Simulation summary

HgNa2Ge (space group Cmcm)
functional: r2SCAN+rVV10
formation energy: -0.19 eV/atom

VGd (space group P-1)
functional: r²SCAN
net magnetic moment: 3.94 μB/atom